First-principles data

ZrMoGe4 [Cmmm] by PBEsol => volume per atom 16 Å3/atom
SrAg2Al [R3m] by r2SCAN+SOC => ΔHf -0.2 eV/atom
PdNiF6 [R-3] by PBEsol (remark: without LO-TO splitting) => highest-frequency Γ mode without LO–TO splitting 553 1/cm
Ga2AlBAs4 [P-42m] by r²SCAN => C13 57.01 GPa, C33 133.9 GPa, C44 69.42 GPa, ν_VRH 0.227, Vickers hardness HV from an empirical formula 8.570 GPa, vL (polycrystal) 5.741 km s⁻¹
Ba2Ag2S3O [Fmmm] by HSE06 => ΔHf -1.1 eV/atom
TiMo2B4 [Immm] by PET-OMAD-S (machine-learned potential) => volume per atom 9 Å3/atom
CuBC4N4 [P-43m], +2.4% biaxial strain in the (111) plane by LDA => volume per atom 15 Å3/atom
Ta3AlB8 [P6/mmm] by r²SCAN => calculated energy band gap 0.0 eV
MgYPt2 [P4/mmm] by PET-MAD-S 1.6 (machine-learned potential) => ΔHf -1.1 eV/atom
Sc4C3 [I-43d] by HSE06 => calculated minimum vertical band gap 1.018 eV
Ga2SnI6 [R3] by PBEsol+D3(BJ) => C33 33.20 GPa, C44 9.77 GPa, ν_VRH 0.309
Li6OSI2 [Fm-3m] by HSE06+BSE => RI at 589 nm (incl. excitons) 2.284
CaAlAg4 [F-43m] by WC => DOS within ~0.2 eV of EF 0.485 states/eV per atom
La2CoNiSe6 [R-3] by r²SCAN (remark: without LO-TO splitting) => highest-frequency Γ mode without LO–TO splitting 205 1/cm
Y4NO3 [Pm-3m] by HSE06 => DOS within ~0.2 eV of EF 0.228 states/eV per atom, G_VRH 107.0 GPa, VRH-averaged elastic modulus E 264.8 GPa, C11 355.5 GPa, C12 74.09 GPa, C44 89.04 GPa
Cu2HgSiSeS2Te [Cm], -1% uniaxial strain along [100] by r²SCAN => E_strained − E_unstrained 0.650 meV/atom, uniaxial stress σ (positive in tension) -0.935 GPa
Mg2OsRuO8 [P2] by r2SCAN+SOC (remark: doubtful) => net magnetization 0.2 μB/atom
BaIn2Sb [P4mm] by HSE06 => lowest zone-center optical phonon frequency (negative if imaginary) 57.35 1/cm
CoMn3B2 [Fmm2] by r2SCAN+rVV10 => calculated energy band gap 0.0 eV
V3S3SeTe2 [Cm], on the lattice of Mo3S3SeTe2 by HSE06+D3(BJ) => net magnetization 0.3 μB/atom
RbNiPF6 [P3] by CHGNet 0.3.0 (machine-learned potential) => volume per atom 18 Å3/atom
CdHg2Zn2Se5 [R3m] by HISS+SOC => volume per atom 26 Å3/atom
Nb4B2SnSe [P-6m2] by LDA => ΔHf -0.7 eV/atom
B2NP [P-4m2] by vdW-DF2 => directionally averaged hole effective mass (harmonic mean) 0.376 mₑ, G_VRH 189.3 GPa, VRH-averaged elastic modulus E 435.0 GPa, C11 474.0 GPa, C12 46.61 GPa